Simulation summary

Compound; Space group; Method; Remark; Effective mass of electrons [m0]
ordered Al0.8In0.2P0.4Sb0.6; Imm2; SCAN+rVV10; -; 0.39
Sr3PbO4; Pm-3m; DFT (r2SCAN); -; 0.35
In2Al3P5; C2; TASK; doubtful; 0.33
Zr2Pd2InBi; I-42d; DFT (r2SCAN); doubtful; 0.57